Calculated properties

| Compound | Symmetry | System | Theory | Result |
|---|---|---|---|---|
| LiMn(CO₃)₂ | P-1 | - | r2SCAN+U | cell volume per atom 9.3 Å^3/atom |
| FeAsS | P21/c | Co on Fe's site | r2SCAN, against HSE06's band edges | donor transition level of the dopant below the conduction-band minimum 0.43 eV; deepest defect level measured from the nearest band edge 0.43 eV; acceptor transition level relative to the valence band maximum 1.25 eV |
| Hf₂BeB₃ | Pmm2 | - | DFT (r2SCAN) | formation energy per atom -0.88 eV/atom |
| CaPd2Cu | I4/mmm | - | DFT (r2SCAN) | cell volume per atom 16.5 Å^3/atom |